Calculated properties

AlN, oxygen–silicon complex (O(N)–Si(Al)), charge 0, Cs symmetry by DFT (r2SCAN) => mean separation of the defect's oxygen atom from 3 neighbouring aluminum atoms 1.795 Å, mean separation of the defect's silicon atom from 3 neighbouring nitrogen atoms 1.852 Å, net integrated spin magnetization 0 Bohr magnetons